With LDA, we obtain for ordered In0.25Ga0.75Te in P3m1 (remark: doubtful: the gap is so narrow that the bands may be inverted) a mh* (harmonic average over directions) of 0.096 m_0.
Calculations on Al4As3Sb in Pmm2 with GGA-PBEsol (remark: doubtful) yield a mh* (harmonic average over directions) of 0.358 m_0.
Calculations on ScNbO4 in P-4m2 with GGA-PBEsol yield a mh* (harmonic average over directions) of 1.225 m_0.
With GGA-PBEsol, we obtain for ordered ZnS0.75Se0.25 in Pm (uniaxial [001] strain of -0.75%) a mh* (harmonic average over directions) of 0.394 m_0, an E_strain of 0.346 meV per atom and a longitudinal stress in uniaxial tension (+) or compression (−) of -0.670 GPa.
Calculations on In5AlAs6 in P-4m2 (at 6 GPa) with r²SCAN yield a mh* (harmonic average over directions) of 0.134 m_0.
Calculations on Be2AsI in P3m1 with LDA (VWN) yield a mh* (harmonic average over directions) of 0.411 m_0.
Calculations on Cs2NaLaCl6 in P4/mmm with LDA (remark: doubtful) yield a mh* (harmonic average over directions) of 4.004 m_0.
Calculations on K6Cl5I in Cmmm with PBE+D3(BJ) yield a mh* (harmonic average over directions) of 1.496 m_0.
Calculations on Pb3CdS4 in R-3m (biaxial ε∥ = +1%, (0001) plane) with GGA-PBE yield a mh* (harmonic average over directions) of 0.329 m_0, an E_strain of 1.238 meV per atom and a mean biaxial stress (tension positive) of 0.839 GPa.
With r²SCAN, we obtain for TlPbBr3 in Pm-3m (with the lattice vectors of KPbBr3) a mh* (harmonic average over directions) of 0.169 m_0, a shear modulus (VRH average) of 7.54 GPa, an isotropic Young's modulus in the Voigt–Reuss–Hill (VRH) scheme of 20.23 GPa, a C11 of 51.68 GPa and a C12 of 6.07 GPa.
Calculations on a sheet of PbHgSe2 (biaxially strained in plane by -1.5%) with r²SCAN yield a mh* (harmonic average over directions) of 0.138 m_0, an E_strain of 3.902 meV per atom and a mean in-plane 2D stress (positive = tensile) of -1.020 N/m.
With GGA-PBE, we obtain for Ba2TiSnO6 in Amm2 (+2% [001] uniaxial strain, lateral dimensions fixed) (remark: doubtful) a mh* (harmonic average over directions) of 1.224 m_0.
With revPBE+D3(BJ), we obtain for K4NaAgCl6 in Cmmm ([010], [001] shear strain component = +2.25%) (remark: doubtful) a mh* (harmonic average over directions) of 1.942 m_0.
Calculations on wurtzite MgTe (biaxial ε∥ = +1.5%, (10-10) plane) with GGA-PBEsol yield a mh* (harmonic average over directions) of 0.491 m_0.
Calculations on ordered InSe0.75S0.25 in P3m1 (+1% [1-100] uniaxial strain, lateral dimensions fixed) with PBE+D3(BJ) yield a mh* (harmonic average over directions) of 0.120 m_0, an E_strain of 0.336 meV per atom and a longitudinal stress in uniaxial tension (+) or compression (−) of 0.662 GPa.
Calculations on MgCdZnTe3 in P3m1 with GGA-PBEsol yield a mh* (harmonic average over directions) of 0.220 m_0, a shear modulus (VRH average) of 15.07 GPa, an isotropic Young's modulus in the Voigt–Reuss–Hill (VRH) scheme of 40.32 GPa, a C11 of 64.29 GPa and a C12 of 29.93 GPa.
Calculations on ordered In0.25Ga0.75N in Pm with LDA yield a mh* (harmonic average over directions) of 0.284 m_0.
With GGA-PBE, we obtain for Li2TaNbO6 in R3 (biaxial ε∥ = +2.25%, (0001) plane) (remark: doubtful) a mh* (harmonic average over directions) of 2.056 m_0.
Calculations on YInF6 in P4/mmm with r2SCAN+SOC (remark: doubtful) yield a mh* (harmonic average over directions) of 3.596 m_0.
Calculations on ZrGeO4 in Cmmm with GGA-PBEsol yield a mh* (harmonic average over directions) of 1.699 m_0, a shear modulus (VRH average) of 93.35 GPa, an isotropic Young's modulus in the Voigt–Reuss–Hill (VRH) scheme of 243.7 GPa, an isotropic Poisson ratio (VRH) of 0.305 and an aggregate compressional wave velocity VP of 7.731 km/s.
With MS2, we obtain for Tl2CdSnTe4 in I-42m a mh* (harmonic average over directions) of 0.437 m_0.
With GGA-PBE, we obtain for ScGaAl2N4 in Pm (biaxial ε∥ = +1.5%, (010) plane) (remark: doubtful) a mh* (harmonic average over directions) of 1.390 m_0.
With GGA-PBE, we obtain for LaNbO4 in P-4m2 a mh* (harmonic average over directions) of 8.486 m_0.
Calculations on LaTaO4 in P-4m2 (with the lattice vectors of YTaO4) with r²SCAN yield a mh* (harmonic average over directions) of 1.129 m_0.